DFT results

LiBr (space group F-43m) | r2SCAN+rVV10 | relative energy of the rock-salt form: -16 meV per atom